Simulation summary

Task: estimate the HSE06+D3 result for LaAlCl6 (space group C2) (on the lattice of YAlCl6).
Answer: calculated E_gap 5.89 eV